Relaxed structures from a DFT study of the gas-phase protolysis RuCl2(CO)3 + CH3OH → Ru(CH3O)Cl(CO)3 + HCl

They can include metastable forms and fragments. Learned potentials proposed many of the starting structures.

A free molecule (4 C, 1 Cl, 3 H, 4 O and 1 Ru atoms, singlet), relaxed in ωB97X-D3(BJ):
13
pbc="F F F"
Ru 0.062 0.34 0.494
C -0.332 -1.556 -1.807
H 0.498 -1.142 -2.402
H -1.149 -1.857 -2.485
H 0.049 -2.446 -1.28
O -0.843 -0.598 -0.9
C 1.053 1.927 0.49
O 1.669 2.879 0.402
C 0.503 0.244 2.333
O 0.76 0.1 3.431
C -1.651 1.219 0.758
O -2.65 1.732 0.905
Cl 2.032 -0.843 0.061

The reactants' complex (4 C, 2 Cl, 4 H, 4 O and 1 Ru atoms, singlet), relaxed in ωB97X-D3(BJ):
15
pbc="F F F"
Ru -0.523 -0.666 -0.233
C 0.781 -2.028 -0.603
O 1.546 -2.841 -0.801
C -0.23 0.342 -1.833
O -0.072 0.962 -2.77
C -1.953 -1.639 -0.982
O -2.839 -2.213 -1.392
Cl -2.087 1.008 0.364
Cl -0.836 -1.717 1.868
C 1.108 1.819 0.922
H 1.515 2.088 -0.062
H 0.134 2.305 1.07
H 1.823 2.115 1.703
O 0.968 0.386 0.936
H 0.665 0.078 1.813
